First-principles data

Compound, Symmetry, Case, Functional, Result
orthorhombic YRhGa(210), No. 62, -, r2SCAN, surface energy σ 1.26 J m⁻²
tetragonal BeZnSi₂As₄, No. 121, -, HSE06, "calculated smallest direct band-gap energy E_g,dir 1.32 eV; calculated band gap including spin-orbit coupling 1.05 eV; crystallographic density D_x 4.44 g/cc; signed distance to the hull of all other phases (positive above) 31 meV/atom"
rhombohedral Bi₄SeS₂, No. 166, -, r2SCAN+rVV10, V/N 29.1 Å3/atom
hexagonal TmNi₆Si₄(10-11), No. 187, no spin, r2SCAN, surface energy σ 1.91 J m⁻²
Zr2Pd3P3, Pnma, -, r2SCAN, magnetic moment per atom 0.00 μB/atom
cubic KLaTiNbO₆, No. 216, -, r2SCAN, magnetic moment per atom 0.00 μB/atom
rhombohedral Ca₂Rh₃Al, No. 166, -, r2SCAN, E_form -0.65 eV per atom
monoclinic TlNbO₄, No. 15, -, HSE06, "calculated smallest direct band-gap energy E_g,dir 3.21 eV; calculated band gap including spin-orbit coupling 3.13 eV"
rhombohedral ScIn₃S₆, No. 146, -, r2SCAN, "κ_L along a at 300 K (BTE, r2SCAN) 2.60 W/m-K; r2SCAN lattice thermal conductivity κ_L in the b direction at 300 K from the phonon Boltzmann equation 2.60 W/m-K; lattice contribution to the c-axis thermal conductivity at 300 K from Boltzmann transport theory at the r2SCAN level 3.10 W/m-K; MFP below which phonons contribute 50% of κ_lat at 300 K (r²SCAN, BTE) 55.6 nm; directionally averaged lattice thermal conductivity κ_l at 300 K for a monoisotopic composition (Peierls–Boltzmann equation, r2SCAN) 2.77 W/m-K; 4ph scattering rate Γ_4ph normalised by the total rate for heat-carrying modes at 300 K (BTE with r2SCAN force constants) 6.9 %"
chalcopyrite ZnSiAs2, I-42d, -, HSE06+D3, V/N 20.8 Å3/atom
LiZr3Te6, P-3m1, -, G0W0@r2SCAN, reduction in band dispersion at E_F by G₀W₀ corrections to r²SCAN -7 %; occupied bandwidth from G₀W₀ on top of r²SCAN 5.71 eV; G_0W_0(r²SCAN) QP spectral weight Z at the Fermi energy 0.677
orthorhombic PbZrO₄(101), No. 18, -, r2SCAN, surface energy σ 1.20 J m⁻²
monoclinic GeSeS, No. 14, -, r2SCAN+rVV10, "MFP below which phonons contribute 50% of κ_lat at 300 K (r²SCAN, BTE) 29.2 nm; 4ph scattering rate Γ_4ph normalised by the total rate for heat-carrying modes at 300 K (BTE with r2SCAN force constants) 11.3 %"
monoclinic CuCdAlS₃, No. 8, -, HSE06, calculated E_g 1.93 eV
orthorhombic Ta₂Pd₃Se₈, No. 55, "temperature: 300, carriers: holes, doping: 19", r2SCAN, "p-type power factor anisotropy at 300 K (AMSET, best-axis peak over worst-axis value at the same doping) 52.3; p-type zT_max at 300 K for an assumed κ_lat 0.19; valence-band deformation potential 1.6 eV; electronic dielectric constant supplied to AMSET 11.9; static dielectric constant used in AMSET 13.7; effective polar optical phonon energy 15 meV"
1T-TiTe₂, -, -, "r2SCAN, from the Fermi surface", mean intraband plasma frequency at the r2SCAN level 3.01 eV